DFT results

The (001) surface of V in Pm-3n (6.5 Å film) was studied in HSE06, where its electron work function equals 4.35 eV. Measurements on V (Im-3m) find a work function of 4.44 eV (contact potential). Within PBEsol, the (110) facet of NbW3 in No. 225 (9.0 Å thick film) is found to have an electron work function of 4.74 eV. A (10-10) surface slab of Ca2Ag (≈7 Å thick, Ca → La substitution at the outermost Ca sites) was studied in optB86b-vdW, where its electron work function equals 3.01 eV. Within r2SCAN, the (010) surface of La5RuSn2 in Pbam (12.5 Å film) is found to have an electron work function of 2.86 eV.